crystal, case, theory, remark, result
"aqueous cleavage of the Ge-Si bond of Ge(OH)-Si at a corner of a ten-atom cage cut from silicon and capped with H, as on a (111) face, with Si elsewhere (a cluster model of SiGe) by OH⁻", "associative pathway, 3 additional explicit waters, etchant concentration 1 mol/L", LC-ωPBE-D3(BJ)/SMD//B3LYP-D4, this method missed its lab check; ωB97M-V's barriers for Ge and SiGe are far above those from measured etch rates, "overall free-energy barrier ΔG‡ (25 °C, largest climb from the reactants or any earlier minimum) 112.4 kJ/mol; log10(k_Eyring/s⁻¹) per bond at 25 °C with 1 mol/L etchant -6.9"
H3PO4-promoted Si–O bond cleavage by water in the zirconium silicate cluster Si(OH)3-OZr(OH)3 in aqueous solution, "associative pathway, 3 additional explicit waters, etchant concentration 1 mol/L", PBE0-D3(BJ)/SMD//B3LYP-D4, "this method missed its lab check; the change with temperature is unreliable; the metal has fewer neighbors than in many solids, so may react far more easily than its film; the metal may hold too few waters; forms with a further bridge, which can be much lower, were left out", log10(k_Eyring/s⁻¹) per bond at 80 °C with 1 mol/L etchant 0.6; log10(k_Eyring/s⁻¹) per bond at 160 °C with 1 mol/L etchant 2.8